DFT results

Task: estimate the r²SCAN shifted to the HSE06 gap result for Y2BiPuO8 (Cmmm).
Answer: calculated energy difference ΔE (absorption onset minus band gap) 0.00 eV, direct absorption onset at α = 10 μm⁻¹ 1.24 eV, linear absorption coefficient (direct transitions, 589 nm) 12 per μm and ideal solar conversion efficiency of a 0.5 micron thick PV cell without phonon-assisted absorption 31.5 %

Q: What does r²SCAN+rVV10 shifted to the HSE06 gap give for K2AgNpCl8 (P2/m)?
A: The calculated energy difference ΔE (absorption onset minus band gap) is 0.18 eV, the direct absorption onset at α = 10 μm⁻¹ is 1.55 eV, the linear absorption coefficient (direct transitions, 589 nm) is 1.9 per μm and the ideal solar conversion efficiency of a 0.5 micron thick PV cell without phonon-assisted absorption is 24.9 %.